Computed values

| Formula | Symmetry | Theory | Remark | Energy of mixing from CsGeTeS2 and CsGeSeS2 in the P1 structure [meV/atom] |
|---|---|---|---|---|
| Cs₂Ge₂TeSeS₄ | P1 | r2SCAN+D3(BJ)-ATM | doubtful: it includes the strain energy of another functional's geometry | 5.703 |